Computed values

PBE0@PBE predicts that cubic CaZrO3 (Pm-3m) has a calculated lowest direct bandgap of 6.354 eV.
PW91 gives GeWO5 (I4mm) a calculated lowest direct bandgap of 1.840 eV.
DFT-HSE06 predicts that Pb2TiSnO6 (Pmm2) ((001)-plane biaxial strain: +1.5%) has a calculated lowest direct bandgap of 3.363 eV.
DFT-PBE predicts that Na4AgInH8 (Cmmm) (remark: doubtful: the gap is so narrow that the bands may be crossed or inverted) has a calculated lowest direct bandgap of 0.030 eV.
revPBE predicts that fluorite-type SnO2 (Fm-3m) has a calculated lowest direct bandgap of 1.585 eV. As measured, SnO2 (rutile, P42/mnm) has a band gap of 3.5 eV.
SCAN predicts that La3YO6 (R-3) ((0001)-plane biaxial strain: -1%) has a calculated lowest direct bandgap of 4.269 eV.
AM05 predicts that Sc5InN6 (Cmmm) ((100)-plane biaxial strain: +1%) has a calculated lowest direct bandgap of 0.428 eV.
DFT-r2SCAN gives YIn2AlN4 (I4/mmm) a calculated lowest direct bandgap of 1.143 eV.
DFT-PBE gives Mo2SSe3 (P3m1) (+1.5% biaxial strain in the (0001) plane, other dimensions held) a calculated lowest direct bandgap of 1.040 eV.
r2SCANh predicts that Al2NP (P-6m2) has a calculated lowest direct bandgap of 1.890 eV.
DFT-r2SCAN predicts that Ba3HfSn2O9 (P4/mmm) ((001)-plane biaxial strain: -1%) has a calculated lowest direct bandgap of 2.672 eV.
HSEsol gives Ga2AlP2Sb (Imm2) a calculated lowest direct bandgap of 1.391 eV.